Within DFT (PBEsol), a (21-30)-oriented surface of Zr5Sn3C in P63/mcm is found to have an E_vac − EF of 4.39 eV.
LiGdS2 in R-3m (elements: metals) was studied in DFT (r2SCAN), where its ΔE for the lowest-energy site swap of two unlike atoms equals 0.62 eV.
Within DFT (r2SCAN), HfTa2C2 in Immm is found to have a theoretical density of 13.70 g/cm3, an E_hull (compound itself excluded from the hull) of 86 meV/atom, an E_coh of 8.27 eV/atom and a D(EF) of 0.28 per eV per atom.
SbAsTe3 in C2/m was studied in r²SCAN+rVV10, where its V/N equals 31.1 A^3/atom.
Within DFT (r2SCAN), LuSc3Mn4Si4 in Pm is found to have a shear modulus of elasticity of 71 GPa and a Young's modulus of 169 GPa.
Within r²SCAN+rVV10, Rb4OI in P4/nmm is found to have an energy cost of exfoliation per unit area (ΔE_exf) of 14.2 meV/Å^2 and an exfoliation energy excluding the vdW contribution of 11.06 meV/Å^2.
Cs3Bi4 in Immm was studied in r²SCAN+rVV10, where its V/N equals 49.6 A^3/atom.
LaGaSe2 in R-3m was studied in G₀W₀@r²SCAN, where its computed fundamental band gap from G₀W₀ equals 1.64 eV.
ordered Cd0.5Zn0.5Se in I-42d was studied in r²SCAN+rVV10, where its bulk modulus equals 61 GPa.
A (001)-oriented surface of KAg2Te2 in I4/mmm was studied in r²SCAN+rVV10, where its surface formation energy equals 0.34 J m⁻².
Ni2BiTe in P-6m2 was studied in r²SCAN+rVV10, where its bulk modulus equals 111 GPa.
Nb8Rh23Ag in P4/mmm was studied in DFT (r2SCAN), where its computed Eg equals 0.00 eV.
Within a hydrogen-like model (on r²SCAN+rVV10's band mass), Bi on Se's site in Sb2Se2S in R-3m (remark: a hydrogen-like estimate) is found to have an acceptor energy level EA measured from the top of the valence band of 0.00 eV and a min(ET − EV, EC − ET) for the deepest defect level of 0.00 eV.
Within DFT (r2SCAN), Sr2Mg17 in R-3m (treated as non-magnetic) is found to have a formation energy of -0.05 eV/atom.
Within r²SCAN+rVV10, Sc3GeN2 in P63/mmc is found to have a theoretical density of 4.69 g/cm3, an E_hull (compound itself excluded from the hull) of 47 meV/atom, an E_coh of 6.15 eV/atom and a D(EF) of 0.18 per eV per atom.
Within PBEsol+U+V (U and V by linear response), NdCrO3 in Pnma (element: Cr) (remark: 4f moments left out) is found to have a maximum atomic moment m_max within PBEsol+U+V of 2.45 μ_B.